DFT results

cubic Be-Pd compound Be₅Pd (F4̄3m, cubic), -1% equibiaxial strain in (110) by PBE -> density of states N(E) averaged over approximately EF ± 0.2 eV 0.148 states/eV per atom, total energy per atom referenced to zero strain 2.110 meV/atom, average in-plane normal stress (+ tensile, − compressive) -3.777 GPa
rhombohedral AsIn₂N (R3m, rhombohedral), uniaxial strain ∥ [0001]: +2% by MACE-MPA-0 (machine-learned potential) -> V/N 22.5 A^3/atom
wurtzite AsGa, +1.5% uniaxial deformation along [0001], cell otherwise fixed by MACE-MPA-0+D3(BJ) (machine-learned potential) -> lowest zone-centre optic mode frequency (negative when imaginary) 66.27 cm⁻¹
orthorhombic MoFe₂B₄ (molybdenum iron boride) (Immm, orthorhombic), uniaxial strain ∥ [010]: -0.5% by PBEsol -> magnetic moment per atom 0.20 Bohr magnetons per atom
hexagonal Co₃Ge₂SiTa₃ (P6̄, hexagonal) by MACE-MPA-0 (machine-learned potential) -> C44 127.7 GPa
trigonal Al₂AsSb (P3m1, trigonal), -2% equibiaxial strain in (0001) by r2SCAN -> lowest zone-centre optic mode frequency (negative when imaginary) 36.52 cm⁻¹
trigonal Al₄SSe₂Te (P3, trigonal) by PBE+D3(BJ) -> harmonic mean of the directional hole effective masses 0.460 mₑ
LaCo2B2 (I4/mmm) by SevenNet-l3i5 (machine-learned potential) -> V/N 13.3 A^3/atom
In2AlSb3 (P3m1), on the lattice of Ga2AlSb3 by PBE -> mean NN distance 2.672 Å, mean bond length between the In site and its 4 nearest neighbours 2.726 Å
PdCu3InBi (P-6m2), at 4 GPa by PBE -> V/N 16.9 A^3/atom
MgZn5Se3Te3 (P3m1) by PBEsol (remark: without LO-TO splitting) -> highest-frequency Γ mode without LO–TO splitting 308 cm⁻¹
monoclinic CaLaPd₄As₄ (calcium lanthanum palladium arsenide) (C2/m, monoclinic) by PBEsol -> mean bond length between the Ca site and its 16 nearest neighbours 3.304 Å
Sn5Si7 (P3m1), +0.8% biaxial strain in the (10-10) plane by PBE -> total energy per atom referenced to zero strain 0.512 meV/atom, average in-plane normal stress (+ tensile, − compressive) 0.692 GPa
orthorhombic Co₇P₅Sb₂ (Cmc2₁, orthorhombic) by PBE -> V/N 13.3 A^3/atom
GeTe, freestanding sheet, -1.5% equibiaxial in-plane strain by RPBE -> average electron effective mass 0.15 mₑ
trigonal Hg₄SSe₃ (P3m1, trigonal), -2.4% equibiaxial strain in (0001) by AM05 -> total energy per atom referenced to zero strain 10.09 meV/atom, average in-plane normal stress (+ tensile, − compressive) -2.368 GPa